First-principles data

We ran PBEsol on CaNi4O8 (space group R-3m, rhombohedral) and found that its heat of formation is -1.22 eV/atom.

We ran HSE06 on UGeSe (space group I4/mmm) and found that its heat of formation is -1.29 eV/atom.